r2SCAN meta-GGA gives Ru4Hf3Sc (Pmmm) an enthalpy of formation of -0.84 eV atom⁻¹.
r2SCAN meta-GGA gives GaZn2La2 (C2/m) an enthalpy of formation of -0.48 eV atom⁻¹.
r2SCAN meta-GGA gives Pd4SiAs (Pnma) an enthalpy of formation of -0.56 eV atom⁻¹.
r2SCAN+rVV10 predicts that TaSn2S2 (P6_3/mmc) has an enthalpy of formation of -0.67 eV atom⁻¹.
r2SCAN meta-GGA predicts that PtRh2Co (P4/mmm) has an enthalpy of formation of -0.06 eV atom⁻¹.
r2SCAN meta-GGA gives Ta2Se3 (C2/m) an enthalpy of formation of -0.86 eV atom⁻¹.
r2SCAN+rVV10 gives AuPI3 (P-1) an enthalpy of formation of -0.04 eV atom⁻¹.
r2SCAN meta-GGA gives MoWV (Amm2) an enthalpy of formation of -0.11 eV atom⁻¹.
r2SCAN+U gives CsNiC2O6 (C2/c) an enthalpy of formation of -1.48 eV atom⁻¹.
r2SCAN meta-GGA predicts that Ag5Pt2La4 (P2/m) has an enthalpy of formation of -0.57 eV atom⁻¹.
r2SCAN+U gives ZrNpSrO6 (P-31c) an enthalpy of formation of -3.34 eV atom⁻¹.
r2SCAN+rVV10 gives V2Cs4O3S4 (Pnma) an enthalpy of formation of -1.90 eV atom⁻¹.